DFT results

MS-B86bl run on monoclinic VTiZrSe6 [Cm] (remark: doubtful: it includes the strain energy of another functional's geometry) finished: formation energy = -1.00 eV/atom
DFT-PBEsol run on triclinic CuPd2CaSrGe3 [P1], uniaxial ε_[001] = +2%, ε⊥ = 0 finished: density of states within about 0.4 eV of the Fermi level = 0.577 states/eV per atom, energy relative to the unstrained cell = 3.035 meV/atom, uniaxial stress, positive in tension = 2.417 GPa